* Cu$_{4}$PdTa in F$\bar{4}$3m, Ag substitutional on Pd, sublattice concentration 1/4: r2SCAN meta-GGA substitutional energy 1.22 eV
* tetragonal triuranium silicide (101) surface, film thickness 9.7 Å: PET-OMat-S (machine-learned potential) surface energy 1.57 J m-2
* scandium aluminate perovskite, Er substitutional on Sc, sublattice concentration 1/8: HSE06 hybrid DFT (remark: doubtful) computed width of the largest electronic gap close to E$_{F}$ 6.566 eV
* C$_{2}$Hf$_{4}$SeSn (11$\bar{2}$0) surface in P$\bar{6}$m2, film thickness 5.0 Å: r2SCAN meta-GGA vacuum work function 3.55 eV
* AuGaSc in P$\bar{6}$m2: DFT-LDA density of states N(E) averaged over approximately E$_{F}$ ± 0.4 eV 0.537 states/eV per atom
* hcp silver in P6$_{3}$/mmc, Sn substitutional, sublattice concentration 1/36: r2SCAN meta-GGA (remark: doubtful) density of states N(E) averaged over approximately E$_{F}$ ± 0.4 eV 0.253 states/eV per atom
* ordered Mg$_{0.4}$Cd$_{0.6}$Te (11$\bar{2}$0) surface in R3m, film thickness 6.9 Å: GGA-PBEsol surface energy 0.33 J m-2
* ordered AgGe$_{0.5}$Si$_{0.5}$S$_{2}$ (110) surface in Pmn2$_{1}$, film thickness 10.3 Å: LAK conduction band minimum below the vacuum level 3.28 eV
* AlCa$_{4}$Zn in P4/mmm, neutral Al-on-Zn antisite, supercell size: 24 atoms: DFT-LDA density of states N(E) averaged over approximately E$_{F}$ ± 0.4 eV 0.745 states/eV per atom
* ScZn$_{5}$Zr$_{2}$ (100) surface in I4/mmm, film thickness 8.9 Å: DFT-LDA density of states N(E) averaged over approximately E$_{F}$ ± 0.2 eV 0.773 states/eV per atom
* Ag$_{3}$Ga$_{3}$Mg in R$\bar{3}$m: PET-OMAD-S (machine-learned potential) enthalpy of formation -0.04 eV atom⁻¹
* Ag$_{6}$Au$_{8}$Pt in R$\bar{3}$, neutral Pt-on-Au antisite (next to 5 Ag, 7 Au and 1 Pt), supercell size: 30 atoms, reference: pure elements: DFT-LDA (remark: doubtful: it includes the strain energy of another functional's geometry) formation energy 0.34 eV
* AuCuSn$_{2}$ in P$\bar{1}$, Sb substitutional on Sn (site 3 of 3), sublattice concentration 1/12: r2SCAN meta-GGA density of states N(E) averaged over approximately E$_{F}$ ± 0.4 eV 0.357 states/eV per atom
* CaMgGa2 in Fm-3m: HSE06 hybrid DFT computed E$_{LUMO}$ − E$_{HOMO}$ 0.000 eV
* BaPdRhGe2 in I-4m2, neutral Ge-on-Rh antisite, 25-atom cell: r2SCAN meta-GGA density of states N(E) averaged over approximately E$_{F}$ ± 0.4 eV 0.487 states/eV per atom
* Pt3Au2Cu4 in C2/m, (100) surface, 4.0 Å film: HSE06 hybrid DFT computed band gap 0.00 eV
* Mg$_{3}$PdZn (110) surface in C2/m, film thickness 8.7 Å: HSE06 hybrid DFT (remark: doubtful) density of states N(E) averaged over approximately E$_{F}$ ± 0.2 eV 0.301 states/eV per atom
* layered alpha-lithium aluminate: HSE06 hybrid DFT computed band gap 8.34 eV
* MgTe in F-43m, Na substituting for Mg, 1 in 16: GGA-PBEsol substitutional energy 1.56 eV
* BaGe$_{6}$MgN$_{6}$O$_{6}$Pb in R3: r2SCAN meta-GGA m$_{e}$* 1.24 m_e
* Al$_{3}$MnSc$_{3}$Si$_{2}$ (10$\bar{1}$0) surface in P$\bar{6}$2m, film thickness 17.1 Å: PBEsol+DMFT (remark: not the ground state) computed band gap 0.00 eV
* Al$_{2}$Pd (110) surface in Fm$\bar{3}$m, film thickness 10.4 Å: r2SCAN meta-GGA density of states N(E) averaged over approximately E$_{F}$ ± 0.2 eV 0.428 states/eV per atom
* Mo$_{2}$RuV$_{3}$ (010) surface in Cmmm, film thickness 19.2 Å: GGA-PBEsol surface energy 3.01 J m-2
* BaCuSi (11$\bar{2}$0) surface in P$\bar{6}$m2, film thickness 8.2 Å: HSE06 hybrid DFT (remark: doubtful: it includes the strain energy of another functional's geometry) surface energy 0.74 J m-2